First-principles data

| crystal | space group | case | theory | remark | result |
|---|---|---|---|---|---|
| Si | Fd3̄m, #227 | ordered alloy formed by replacing 1 out of every 16 Si atoms with Ga, electrically neutral F4̄3m cell of Si₁₅Ga, shear loading along [112̄] on (111), fully relaxed apart from the imposed shear | r2SCAN | - | change in volume when sheared to 42% strain -6.4 %; change in volume when sheared to 45.5% strain -7.5 % |
| MoSi2 | I4/mmm | C11b structure, under a constant hydrostatic pressure of 4 GPa, in tension along [100], other stresses relaxed, stress and strain counted from the hydrostatic state | r2SCAN | past the first instability in r2SCAN | volume strain ε_V in tension at ε = 15% 9.2 %; volume strain ε_V in tension at ε = 16.2% 9.7 %; volume strain ε_V in tension at ε = 17.5% 9.7 %; volume strain ε_V in tension at ε = 20% 8.5 % |
| TaN | P-6m2 | WC-type structure, in tension along [0001], other stresses relaxed | r2SCAN | - | volume strain ε_V in tension at ε = 1% 0.7 %; volume strain ε_V in tension at ε = 2.5% 1.7 %; volume strain ε_V in tension at ε = 5% 3.4 %; volume strain ε_V in tension at ε = 7.5% 5.3 %; volume strain ε_V in tension at ε = 10% 7.2 %; volume strain ε_V in tension at ε = 12.5% 9.3 % |
| Ge | Fd3̄m, #227 | sheared along [112̄] on (111), cell otherwise free to relax | r2SCAN | - | change in volume when sheared to 21% strain -0.7 %; change in volume when sheared to 24.5% strain -1.0 %; change in volume when sheared to 28% strain -1.5 %; change in volume when sheared to 31.5% strain -2.1 %; change in volume when sheared to 35% strain -2.7 %; change in volume when sheared to 38.5% strain -3.5 % |
| GaN | P63mc | ordered alloy with In on 1 of 6 Ga sites, wurtzite structure, neutral Ga5InN6 cell of symmetry P31m, in tension along [0001], other stresses relaxed | r2SCAN | - | volume strain ε_V in tension at ε = 13.8% 10.4 %; volume strain ε_V in tension at ε = 15% 11.8 % |
| AlN | P6₃mc, #186 | ordered alloy formed by replacing 1 out of every 8 N atoms with Sb, wurtzite, charge-neutral Al₈N₇Sb supercell, space group P3m1, uniaxial tension along [0001], other stress components relaxed | r2SCAN | - | volume strain ε_V in tension at ε = 10% 6.7 % |
| LiO₃Ta | R3c, #161 | LiNbO₃-type, uniaxial tension along [101̄1], other stress components relaxed | r2SCAN | - | volume strain ε_V in tension at ε = 1% 0.5 %; volume strain ε_V in tension at ε = 2.5% 1.3 %; volume strain ε_V in tension at ε = 5% 2.8 %; volume strain ε_V in tension at ε = 7.5% 4.7 %; volume strain ε_V in tension at ε = 8.8% 6.0 %; volume strain ε_V in tension at ε = 10% 7.2 % |
| InP | F-43m | in shear on (001) along [100], other stresses relaxed | r2SCAN | past the peak, where the crystal may have given way | change in volume when sheared to 30.6% strain -9.2 % |